An iron-for-aluminum substitution in gamma-TiAl [P4/mmm] (site fraction 1/16) was studied in r2SCAN, where its density of electronic states g(E) within roughly 0.4 eV on either side of the Fermi level equals 0.797 states/eV per atom.
Within PBEsol, CaCu2P2 [P4/nmm] is found to have a density of electronic states g(E) within roughly 0.4 eV on either side of the Fermi level of 0.289 states/eV per atom.
Within r²SCAN+SOC, an aluminum-for-gallium substitution in Ba2Pt5Ga4 [Fmmm] (site fraction 1/12) is found to have a density of electronic states g(E) within roughly 0.4 eV on either side of the Fermi level of 0.372 states/eV per atom.
A vanadium-for-chromium substitution in Y2CrMoCSi2 [Cm] (site fraction 1/4) was studied in r2SCAN, where its density of electronic states g(E) within roughly 0.4 eV on either side of the Fermi level equals 0.367 states/eV per atom.